First-principles data

| Formula | Symmetry | Case | Functional | Remark | Result |
|---|---|---|---|---|---|
| In2Al5As5Bi2 | R3m, No. 160 | - | PBEsol | - | Voigt–Reuss–Hill shear modulus 27.62 GPa; Hill Young's modulus E_H 71.27 GPa; stiffness matrix element C11 98.06 GPa; stiffness matrix element C12 39.52 GPa; stiffness matrix element C13 31.10 GPa; stiffness matrix element C33 109.5 GPa |
| WRu2Cu | Cmcm | - | r2SCAN | - | mean atomic volume 13.6 Å^3/atom |
| GePbS4 | I-4, No. 82 | - | TASK | doubtful | harmonic average of the effective mass of holes over crystal directions 0.751 m_e |
| In3AlNAs3 | Cm | - | MS-PBEl | - | calculated bandgap 0.00 eV |
| Sc2TiInN | P4/mmm, No. 123 | - | optB88-vdW | - | D(E) averaged from about 0.4 eV below to about 0.4 eV above E_F 0.722 states/eV per atom |
| TaPt5 | C2/m, No. 12 | - | vdW-DF-C09 | - | D(E) averaged from about 0.2 eV below to about 0.2 eV above E_F 0.658 states/eV per atom |
| HfSn2GeO8 | Cmm2, No. 35 | - | PET-OMat-S (machine-learned potential) | without LO-TO splitting | highest phonon wavenumber at q = 0 (without LO–TO splitting) 747 cm⁻¹ |
| purple gold (AuAl2) | - | -0.5% (111) biaxial strain | EAM (force field) | without LO-TO splitting | highest phonon wavenumber at q = 0 (without LO–TO splitting) 195 cm⁻¹ |